{"compound": "amorphous-phase InGaZnO4", "system": "O atom (bonded to 1 In, 1 Ga and 2 Zn; to 1 In, 1 Ga and 1 Zn without the defect; 3.58 Å from the defect) at interstitial H (charge +1; as a hydroxyl; nearest metals Zn at 2.5 Å, Zn at 2.5 Å, In at 2.6 Å, In at 2.8 Å and In at 3.1 Å)", "method": "HSE06 on r²SCAN geometries", "remark": "such values missed their lab check; a learned potential made the glass; includes a lasting rearrangement of the glass", "¹⁷O QCC (C_Q) [MHz]": -2.97}